hybrid DFT (HSE06) predicts that Cu2MgSnSe4 (I-4) has a theoretical energy band gap of 0.99 eV.
hybrid DFT (HSE06) predicts that tetragonal Ag2InGaS4 (I-4, No. 82) has a mean atomic volume of 23.3 Å³ per atom.
r2SCANh gives monoclinic LaLu7Ta8O32 (C2, No. 5) a net magnetic moment μ of 0.00 μ_B/atom.
DFT (r2SCAN) predicts that antifluorite Rb2O has a theoretical energy band gap of 1.83 eV.